Calculations on La2CoAuN in P4/mmm with DFT-r2SCAN yield a field gradient Vzz (N) of 0.17 ×10²¹ V/m² and a field gradient's asymmetry (N) of 0.18.
Calculations on EuPt2Si2 in I4/mmm with DFT-r2SCAN yield a field gradient Vzz (Pt) of -4.42 ×10²¹ V/m² and a field gradient's asymmetry (Pt) of 0.00.
Calculations on La<sub>6</sub>AgAu in I4/mmm with DFT-r2SCAN yield a field gradient Vzz (Ag) of -5.93 ×10²¹ V/m², a field gradient Vzz (Au) of -10.2 ×10²¹ V/m², a field gradient's asymmetry (Au) of 0.00, a quadrupole coupling size (Au) of 136 MHz and a highest NQR line (Au) of 67.8 MHz.
Calculations on Sr<sub>3</sub>Hg<sub>2</sub> in P4/mbm with DFT-r2SCAN yield a field gradient Vzz (Hg) of 8.01 ×10²¹ V/m², a field gradient's asymmetry (Hg) of 0.80, a quadrupole coupling size (Hg) of 75.0 MHz and a highest NQR line (Hg) of 41.3 MHz.
With DFT-r2SCAN, we obtain for MgHgSnS<sub>4</sub> in Imma a field gradient Vzz (Hg) of -20.2 ×10²¹ V/m² and a field gradient's asymmetry (Hg) of 0.46.
Calculations on Mo2Ir3Zn in P4/mmm with DFT-r2SCAN yield a field gradient Vzz (Mo) of 1.52 ×10²¹ V/m², a quadrupole coupling size (Mo) of 0.808 MHz and a highest NQR line (Mo) of 0.242 MHz.
Calculations on AuZnIn<sub>2</sub> in Amm2 with DFT-r2SCAN yield a field gradient Vzz (Au) of 13.7 ×10²¹ V/m², a field gradient's asymmetry (Au) of 0.25, a quadrupole coupling size (Au) of 181 MHz and a highest NQR line (Au) of 91.2 MHz.
With r²SCAN+rVV10, we obtain for Y<sub>3</sub>AuS in Pnma a field gradient Vzz (Au) of -22.3 ×10²¹ V/m², a field gradient's asymmetry (Au) of 0.82, a quadrupole coupling size (Au) of 295 MHz and a highest NQR line (Au) of 163 MHz.
With DFT-r2SCAN, we obtain for Ti<sub>4</sub>VZn<sub>5</sub> in Pmmm a field gradient Vzz (V) of 0.74 ×10²¹ V/m², a field gradient's asymmetry (V) of 0.70, a quadrupole coupling size (V) of 0.936 MHz and a highest NQR line (V) of 0.190 MHz.
With DFT-r2SCAN, we obtain for Hf<sub>10</sub>AuSn<sub>7</sub> in P-31m a field gradient Vzz (Au) of -6.35 ×10²¹ V/m², a field gradient's asymmetry (Au) of 0.00, a quadrupole coupling size (Au) of 83.9 MHz and a highest NQR line (Au) of 42.0 MHz.
With r²SCAN+rVV10, we obtain for Hg3Tl2S2 in Cmmm a field gradient Vzz (Tl) of 1.23 ×10²¹ V/m² and a field gradient's asymmetry (Tl) of 0.35.
With DFT-r2SCAN, we obtain for V2PtC in R-3m a field gradient Vzz (C) of 0.09 ×10²¹ V/m².